Calculations on Sc4FeBi intermetallic (space group C2/c) with DFT-r2SCAN yield a bulk elastic modulus of 59 GPa.
Calculations on TaNbAu intermetallic (space group P2_1/m) with DFT-r2SCAN yield a bulk elastic modulus of 195 GPa.